Calculated properties

Compound; Case; Method; Remark; Result
single gas-phase pair of neutral Zn and Ga atoms; lowest state found, impact parameter b = 0, vs. Ecm; scalar-relativistic LDA; not checked against measurements; "distance of closest approach (at 1000 eV) 0.561 Å; distance of closest approach (at 3000 eV) 0.3923 Å"
single gas-phase pair of neutral Ag and Au atoms; lowest state found, impact parameter b = 0, vs. Ecm; scalar-relativistic PBE0; not checked against measurements; "distance of closest approach (at 1000 eV) 0.749 Å; distance of closest approach (at 3000 eV) 0.551 Å"
single gas-phase pair of neutral Al and Os atoms; lowest state found, impact parameter b = 0, vs. Ecm; scalar-relativistic Hartree-Fock; not checked against measurements; "distance of closest approach (at 300 eV) 0.792 Å; distance of closest approach (at 1000 eV) 0.558 Å; distance of closest approach (at 3000 eV) 0.3884 Å"
single gas-phase pair of neutral Hf and Bi atoms; lowest state found, impact parameter b = 0, vs. Ecm; scalar-relativistic CCSD(T); "not checked against measurements; lacks spin-orbit coupling, which matters here"; "distance of closest approach (at 1 eV) 2.107 Å; distance of closest approach (at 3 eV) 2.021 Å; distance of closest approach (at 10 eV) 1.842 Å; distance of closest approach (at 30 eV) 1.598 Å; distance of closest approach (at 100 eV) 1.298 Å"
single gas-phase pair of neutral P and Xe atoms; lowest state found, impact parameter b = 0, vs. Ecm; scalar-relativistic r2SCAN; not checked against measurements; "distance of closest approach (at 1 eV) 2.666 Å; distance of closest approach (at 3 eV) 2.084 Å; distance of closest approach (at 10 eV) 1.740 Å; distance of closest approach (at 30 eV) 1.455 Å; distance of closest approach (at 100 eV) 1.127 Å; distance of closest approach (at 300 eV) 0.830 Å"
single gas-phase pair of neutral N and Sr atoms; lowest state found, impact parameter b = 0, vs. Ecm; scalar-relativistic ωB97M-V; not checked against measurements; "distance of closest approach (at 1 eV) 1.586 Å; distance of closest approach (at 3 eV) 1.471 Å; distance of closest approach (at 10 eV) 1.272 Å; distance of closest approach (at 30 eV) 1.065 Å; distance of closest approach (at 100 eV) 0.837 Å; distance of closest approach (at 300 eV) 0.625 Å"
single gas-phase pair of neutral Y and Sn atoms; lowest state found, impact parameter b = 0, vs. Ecm; scalar-relativistic LDA; not checked against measurements; "distance of closest approach (at 1 eV) 2.061 Å; distance of closest approach (at 3 eV) 1.957 Å; distance of closest approach (at 10 eV) 1.756 Å; distance of closest approach (at 30 eV) 1.510 Å; distance of closest approach (at 100 eV) 1.206 Å; distance of closest approach (at 300 eV) 0.939 Å"
single gas-phase pair of neutral He and La atoms; lowest state found, impact parameter b = 0, vs. Ecm; scalar-relativistic LDA; not checked against measurements; "distance of closest approach (at 1000 eV) 0.2946 Å; distance of closest approach (at 3000 eV) 0.1724 Å"
single gas-phase pair of neutral Al and Mo atoms; lowest state found, impact parameter b = 0, vs. Ecm; scalar-relativistic ωB97M-V; not checked against measurements; "distance of closest approach (at 1000 eV) 0.511 Å; distance of closest approach (at 3000 eV) 0.3393 Å"
single gas-phase pair of neutral Zn and W atoms; lowest state found, impact parameter b = 0, vs. Ecm; scalar-relativistic LDA; not checked against measurements; "distance of closest approach (at 300 eV) 0.870 Å; distance of closest approach (at 1000 eV) 0.654 Å; distance of closest approach (at 3000 eV) 0.480 Å"
single gas-phase pair of neutral As and Tl atoms; lowest state found, impact parameter b = 0, vs. Ecm; scalar-relativistic PBE0; "not checked against measurements; lacks spin-orbit coupling, which matters here"; "distance of closest approach (at 1 eV) 2.024 Å; distance of closest approach (at 3 eV) 1.892 Å; distance of closest approach (at 10 eV) 1.673 Å; distance of closest approach (at 30 eV) 1.440 Å; distance of closest approach (at 100 eV) 1.172 Å"
single gas-phase pair of neutral Li and Fe atoms; lowest state found, impact parameter b = 0, vs. Ecm; scalar-relativistic LDA; not checked against measurements; "distance of closest approach (at 1 eV) 1.418 Å; distance of closest approach (at 3 eV) 1.251 Å; distance of closest approach (at 10 eV) 1.025 Å; distance of closest approach (at 30 eV) 0.823 Å; distance of closest approach (at 100 eV) 0.604 Å; distance of closest approach (at 300 eV) 0.4149 Å"
single gas-phase pair of neutral Mg and Te atoms; lowest state found, impact parameter b = 0, vs. Ecm; scalar-relativistic LDA; not checked against measurements; distance of closest approach (at 1000 eV) 0.530 Å
single gas-phase pair of neutral Rh and Os atoms; lowest state found, impact parameter b = 0, vs. Ecm; scalar-relativistic PBE0; not checked against measurements; "distance of closest approach (at 300 eV) 0.955 Å; distance of closest approach (at 1000 eV) 0.728 Å; distance of closest approach (at 3000 eV) 0.536 Å"
single gas-phase pair of neutral Sb and Pb atoms; lowest state found, impact parameter b = 0, vs. Ecm; scalar-relativistic LDA; not checked against measurements; "distance of closest approach (at 300 eV) 1.040 Å; distance of closest approach (at 1000 eV) 0.780 Å; distance of closest approach (at 3000 eV) 0.573 Å"
an isolated pair of neutral F and Cl atoms; lowest electronic state found, head-on collision, by centre-of-mass energy; scalar-relativistic CCSD(T); not checked against measurements; "distance of closest approach (at 1 eV) 1.277 Å; distance of closest approach (at 3 eV) 1.219 Å; distance of closest approach (at 10 eV) 1.100 Å; distance of closest approach (at 30 eV) 0.944 Å; distance of closest approach (at 100 eV) 0.749 Å; distance of closest approach (at 300 eV) 0.563 Å"
single gas-phase pair of neutral He and Fe atoms; lowest state found, impact parameter b = 0, vs. Ecm; scalar-relativistic r2SCAN; not checked against measurements; "distance of closest approach (at 1 eV) 1.601 Å; distance of closest approach (at 3 eV) 1.286 Å; distance of closest approach (at 10 eV) 0.993 Å; distance of closest approach (at 30 eV) 0.766 Å; distance of closest approach (at 100 eV) 0.533 Å; distance of closest approach (at 300 eV) 0.3634 Å"
an isolated pair of neutral Sc and Sb atoms; lowest electronic state found, head-on collision, by centre-of-mass energy; scalar-relativistic ωB97M-V; not checked against measurements; "distance of closest approach (at 1000 eV) 0.607 Å; distance of closest approach (at 3000 eV) 0.4178 Å"
an isolated pair of neutral B and V atoms; lowest electronic state found, head-on collision, by centre-of-mass energy; scalar-relativistic Hartree-Fock; not checked against measurements; distance of closest approach (at 3000 eV) 0.1854 Å
single gas-phase pair of neutral Tl and Bi atoms; lowest state found, impact parameter b = 0, vs. Ecm; scalar-relativistic MP2; not checked against measurements; distance of closest approach (at 300 eV) 1.087 Å
single gas-phase pair of neutral Be and B atoms; lowest state found, impact parameter b = 0, vs. Ecm; scalar-relativistic LDA; not checked against measurements; "distance of closest approach (at 1000 eV) 0.1443 Å; distance of closest approach (at 3000 eV) 0.0666 Å"
single gas-phase pair of neutral B and Ar atoms; lowest state found, impact parameter b = 0, vs. Ecm; scalar-relativistic LDA; not checked against measurements; "distance of closest approach (at 1000 eV) 0.2946 Å; distance of closest approach (at 3000 eV) 0.1668 Å"
single gas-phase pair of neutral Au and Pb atoms; lowest state found, impact parameter b = 0, vs. Ecm; scalar-relativistic LDA; not checked against measurements; "distance of closest approach (at 300 eV) 1.062 Å; distance of closest approach (at 1000 eV) 0.806 Å; distance of closest approach (at 3000 eV) 0.604 Å"
single gas-phase pair of neutral Te and Lu atoms; lowest state found, impact parameter b = 0, vs. Ecm; scalar-relativistic LDA; not checked against measurements; "distance of closest approach (at 1 eV) 1.968 Å; distance of closest approach (at 3 eV) 1.905 Å; distance of closest approach (at 10 eV) 1.754 Å; distance of closest approach (at 30 eV) 1.533 Å; distance of closest approach (at 100 eV) 1.243 Å; distance of closest approach (at 300 eV) 0.983 Å"